Crystal, Symmetry, System, Theory, Remark, Result, experiment
Pb2AgCa, "P4/nmm, tetragonal", -, PET-MAD-S 1.6 (machine-learned potential), -, formation energy -0.3 eV/atom, -
cubic FeLaO3, -, -, r2SCAN, -, lattice constant a 3.892 Å; density 6.837 g/cm³; mean distance to the nearest neighbour 2.107 Å, "FeLaO3 (orthorhombic perovskite, Pbnm, Pnma): density = 6.705 g/cm³ (powder, XRD Rietveld refinement)"
Cu3AgRu2, "Amm2, orthorhombic", +1.5% uniaxial strain along [001], HSE06, -, "density of states within about 0.2 eV of the Fermi level 0.606 states/eV per atom; energy relative to the unstrained cell 1.287 meV/atom; uniaxial stress, positive in tension 2.028 GPa", -
Ti6PtIn, Pm-3, -, rev-vdW-DF2, -, volume 17 Å³/atom, -
PbMn7, "Fm-3m, cubic", -, PBEsol, doubtful, volume 13 Å³/atom, -
Ag3NiCo3Ru, "P1, triclinic", P1 order with 43% unlike pairs, LDA, doubtful: it includes the strain energy of another functional's geometry, energy relative to the P1 order with 40% unlike pairs -1.679 meV/atom, -
Ba2CaRuO6, I4/m, -, r2SCAN, not the ground state, formation energy -2.5 eV/atom, -
Cd3GeS3Te, "Amm2, orthorhombic", -, PBEsol, -, mean electron effective mass 0.40 m_e, -